Calculated properties

| Compound | Symmetry | Method | Lowest optical phonon at the zone centre (negative if imaginary) [cm⁻¹] |
|---|---|---|---|
| Cs2HgSnTe4 | I-42m | LDA | 24.33 |